When Cl incorporated on the O sublattice complexed with an O interstitial (Cl(O)–O(i)) in baddeleyite (zirconium oxide) (minimum-energy configuration at every charge state) is calculated with HSE06 hybrid DFT (remark: not checked against measurements), the algebraically smallest eigenvalue of P_ij, the elastic dipole tensor, in the +1 charge state with E_F at the valence-band edge (positive if the crystal expands) is 3.3 eV, the middle of the three eigenvalues of the elastic dipole P, charge state q = +1, Fermi level pinned at the VBM, P > 0 for expansion is 8.8 eV and the P_max(q = +1, E_F = E_VBM), largest eigenvalue of the elastic dipole tensor (positive = expansion) is 23.0 eV.